crystal, space group, system, theory, electron affinity (EA) [eV]
Mg2ZnO3, P-3m1, "(10-12) surface, ending in Mg2ZnO3 over Mg2ZnO3, from the bulk band edges", r2SCAN, 1.41